DFT results

With PBE0+SOC, we obtain for Ag3NO3Se in R3c a calculated band gap of 2.73 eV.

Calculations on L12 TaCo3 in Pm-3m (+0.8% biaxial strain in the (111) plane) with DFT (PBEsol) yield a calculated band gap of 0.00 eV.

Calculations on Zn3CuSc3Si2 in P-62m with DFT (r2SCAN) yield a calculated band gap of 0.00 eV.

With revM11, we obtain for Sn2OFBr in Cmme a calculated band gap of 7.32 eV.

With hybrid DFT (HSE06), we obtain for SnPbTe2 in R3m (uniaxial strain ∥ [1-100]: -1.2%) a calculated band gap of 0.63 eV.

With DFT (r2SCAN), we obtain for ZrBi2SrO6 in R-3 (keeping the CaBi2ZrO6 lattice) a calculated band gap of 2.79 eV.

Calculations on Sn3Ge2Si in I-4m2 with HISS yield a calculated band gap of 0.83 eV.

With HSE06+D3(BJ), we obtain for BrF5 (bromine pentafluoride) in Cmc2_1 (at a pressure of 1.5 GPa) a calculated band gap of 5.60 eV.

With DFT (PBEsol), we obtain for Li2Sr2SSeF2 in P4mm a calculated band gap of 3.25 eV.

With hybrid DFT (HSE06), we obtain for CNb2 in P-3m1 a calculated band gap of 0.00 eV. When NbC0.5 (alloy, orthorhombic) is measured, the band gap is 0 eV (a metal, no gap).

Calculations on AgNi2Pt3 in P4/mmm with DFT-LDA yield a calculated band gap of 0.00 eV.

Calculations on Rb2AuBr in Fm-3m with vdW-DF-cx yield a calculated band gap of 3.16 eV.

With DD-PBE0, we obtain for PbSiO4 in P-421m (on the lattice of SnSiO4) a calculated band gap of 3.03 eV.

With HISS, we obtain for CuBa2O2Cl in R-3m a calculated band gap of 4.49 eV.

With DFT (PBEsol), we obtain for Mo5NbRh2 in P-4m2 (on the lattice of Ta5NbRh2) a calculated band gap of 0.00 eV.

Calculations on LaCaAsTe in R3m with r2SCAN+D3(BJ) yield a calculated band gap of 1.06 eV.

Calculations on hexagonal diamond Sn in P63/mmc (-1% biaxial strain in the (0001) plane) with vdW-DF2 yield a calculated band gap of 0.00 eV. Experiment gives unstrained Sn (α (gray tin), Fd-3m) a band gap of 0.0 eV (zero-gap).

With DFT (r2SCAN), we obtain for ordered Mg0.25Hg0.25Zn0.5S in R3m a calculated band gap of 1.41 eV.

Calculations on GaCu2ScO4 in P-3m1 with DD-RSH-CAM yield a calculated band gap of 3.35 eV.

With PBEsol+DMFT, we obtain for AlNi2AgO4 in I-42m a calculated band gap of 2.08 eV.

With hybrid DFT (HSE06), we obtain for ordered Rb2NaP0.5As0.5 in P-6m2 (keeping the K4Na2PAs lattice) a calculated band gap of 0.99 eV.

Calculations on Ge2Sn4Se5Te in P3m1 (-1.5% (11-20) biaxial strain, out-of-plane dimension fixed) with DFT (r2SCAN) yield a calculated band gap of 0.24 eV.

Calculations on W4InScCu2O16 in C2 with r2SCAN+D3(BJ) yield a calculated band gap of 0.93 eV.

With DFT (r2SCAN), we obtain for Ge2N2O in Cmc2_1 (uniaxial strain ∥ [010]: +3%) a calculated band gap of 3.35 eV.